Simulation summary

We ran r2SCAN on C substituting for O, with H added, near the a-HfO2/a-InGaZnO4 interface (6.7 Å deep in a-InGaZnO4, measured from interface 1) (remark: one site in one model; shallow levels aren't counted; the passivant doesn't stay bonded at the defect; a nearby site is lower; a lower state of another sort isn't counted; includes a wider rearrangement of the stack) and found that its stable charge state across the a-InGaZnO4 band gap is 7 e.
When In_Si near the a-SiO2/a-InGaZnO4 interface (model 2) (z = 5.7 Å into a-SiO2 (z = 0 at interface 1), bonding neighbors: 4 O) is calculated with TASK (remark: one site in one model; shallow levels aren't counted), the stable charge state across the a-InGaZnO4 band gap is -1 e.